{"formula": "As2Se3", "sg": "C2/m", "case": "interstitial Pd", "xc": "HSE06 hybrid DFT", "remark": "this charge state isn't settled", "dNN(Pd–Se) at q = +4 [Å]": 2.53, "dNN(Pd–As) at q = +3 [Å]": 2.44}